DFT results

PaNSe (P4/nmm, tetragonal) by HSE06 -> theoretical energy gap 0.32 eV
Tl2HgS2 (Pbca, orthorhombic) by HSE06 -> theoretical energy gap 1.73 eV
CaZr3P4 (R-3m, rhombohedral) by r²SCAN -> theoretical energy gap 0.00 eV
TaO2I (Cmcm, orthorhombic) by r2SCAN+rVV10 -> theoretical energy gap 0.95 eV